{"formula": "Si at the Σ3 (112)[1-10] symmetric tilt grain boundary (coherent twin) in bcc W", "case": "1.36 solute atoms per nm²", "xc": "r²SCAN", "remark": "this method missed its lab check", "energy change on moving the solute from its most stable bulk W site to the most stable segregation site (negative if bound) [eV]": -0.41}